* CrTa3 (space group P4/mmm, no. 123), +2% biaxial strain in the (100) plane, other dimensions held: r2SCAN calculated band gap 0.00 eV
* Al3NiCu2Ti2Hf (space group Amm2, no. 38): PBEsol formation energy per atom -0.43 eV atom⁻¹
* KCs2AsF6 (space group Fm-3m, no. 225): r2SCAN calculated Eg (direct) 5.107 eV
* CaZnSn (space group P63mc), at 0.5 GPa: r2SCAN lowest optical-branch frequency at the BZ center (negative for an imaginary mode) 91.27 cm⁻¹
* Al5In2P4As3 (space group R3m, no. 160): PBEsol formation energy per atom -0.39 eV atom⁻¹
* Mg3Cd3S4Se2 (space group P3m1, no. 156): PBEsol (remark: without LO-TO splitting) maximum zone-center phonon frequency (no LO-TO splitting) 375 cm⁻¹
* Zn3Cd2S4Se (space group I-4m2, no. 119): TASK calculated band gap 2.78 eV
* Li2ScF5 (space group Immm), at 6 GPa: HSE06 calculated Eg (direct) 8.671 eV
* InNi6Ta (space group P-6m2, no. 187): PET-OMat-S (machine-learned potential) bulk modulus B 188 GPa
* TlBa2SbO6 (space group I4/m, no. 87), at 8 GPa: r2SCAN (remark: without LO-TO splitting) maximum zone-center phonon frequency (no LO-TO splitting) 766 cm⁻¹
* V2K2Br5Cl (space group Amm2, no. 38): r2SCAN+rVV10 (remark: not the ground state) mean atomic volume 28.4 Å3/atom
* NbLi3O4 (space group I4/mmm, no. 139), at 4.5 GPa: r2SCAN (remark: without LO-TO splitting) maximum zone-center phonon frequency (no LO-TO splitting) 708 cm⁻¹
* Ge3Si11 (space group R3m, no. 160): PBEsol formation energy per atom 0.01 eV atom⁻¹
* InCuNi2 (space group Pmmm, no. 47): LDA electronic density of states near the Fermi level (within about 0.2 eV) 0.434 states/eV per atom, mean Fermi velocity ⟨vF⟩ 5.056 10⁵ m/s, relative energy vs. the I4/mmm polymorph 52.13 meV per atom
* NiCuP (space group P4/nmm, no. 129): r2SCAN formation energy per atom -0.27 eV atom⁻¹
* PdPt3Si2 (space group Cm, no. 8): HSE06 (remark: doubtful: it includes the strain energy of another functional's geometry) formation energy per atom -0.83 eV atom⁻¹
* MgCa2TeO6 (space group C2/m, no. 12): PBEsol formation energy per atom -2.38 eV atom⁻¹
* Ni2Si3 (space group P63/mmc, no. 194): r2SCAN formation energy per atom -0.39 eV atom⁻¹
* Pt2Ge2TeS (space group P21, no. 4): PBEsol (remark: without LO-TO splitting) maximum zone-center phonon frequency (no LO-TO splitting) 297 cm⁻¹
* Bi2Se3 (space group P21/m, no. 11), -1.5% biaxial strain in the (100) plane: r2SCANh+SOC calculated Eg (direct) 1.090 eV, E(ε) − E(0) 2.666 meV per atom, average of the two in-plane principal stresses (tension taken as positive) -0.895 GPa [measured: unstrained Bi2Se3 (tetradymite, R-3m): band gap = 0.27 eV (298 K)]
* ZnAu2Al (space group Cm): PET-OMAD-S (machine-learned potential) bulk modulus B 121 GPa
* Hg6CdS7 (space group R3m, no. 160): Stillinger-Weber (force field) (remark: without LO-TO splitting) maximum zone-center phonon frequency (no LO-TO splitting) 367 cm⁻¹
* CuAu3 (space group Pm-3m, no. 221), -1% biaxial strain in the (110) plane: PBEsol (remark: without LO-TO splitting) maximum zone-center phonon frequency (no LO-TO splitting) 173 cm⁻¹
* TlK2AsCl6 (space group R3, no. 146): rSCAN me* 0.61 m0